Computed values

| crystal | case | theory | remark | result |
|---|---|---|---|---|
| amorphous Ga-Zn oxide (Ga:Zn = 5:1) | Ga atom (bonded to 5 O; 3.65 Å from the defect) at an O vacancy holding one H (charge +1; as H on metal; the missing O was bonded to 3 Ga; nearest metals Ga at 1.6 Å, Ga at 1.9 Å, Ga at 2.3 Å, Ga at 3.2 Å and Ga at 3.6 Å) | LAK on r2SCAN geometries | such values missed their lab check; a learned potential made the glass; includes a lasting rearrangement of the glass | C_Q (e²qQ/h) of ⁷¹Ga -22.6 MHz |
| amorphous Ga2O3 (a-Ga2O3) | Ga atom (neighbours O at 1.88, 1.94, 1.96 and 2.11 Å; H at 1.59 Å; nearest metal Ga at 2.88 Å; 1.59 Å from the defect) at an O vacancy holding one H (charge -1; as H on metal; the missing O was bonded to 3 Ga; nearest metals Ga at 1.5 Å, Ga at 1.7 Å, Ga at 2.0 Å, Ga at 3.1 Å and Ga at 3.3 Å) | LAK on r2SCAN geometries | such values missed their lab check; a learned potential made the glass; metals trap two of the electrons | C_Q (e²qQ/h) of ⁷¹Ga -21.6 MHz; EFG asymmetry parameter η 0.28 |
| amorphous Ga-Zn mixed oxide with a molar Ga-to-Zn ratio of 2:1 | Ga atom (bonded to 5 O at 1.85 to 1.98 Å), defect-free, melt-quenched sample 5 | HSE06 on r2SCAN geometries | such values missed their lab check; a learned potential made the glass | C_Q (e²qQ/h) of ⁷¹Ga 29.1 MHz |
| amorphous In-Ga oxide (In:Ga = 1:5) | Ga atom (bonded to 4 O at 1.82 to 1.90 Å) (the 3rd highest in coupling of 3 such), defect-free, quenched sample 8 | HSE06 on r2SCAN geometries | such values missed their lab check; a learned potential made the glass | C_Q (e²qQ/h) of ⁷¹Ga 13.0 MHz |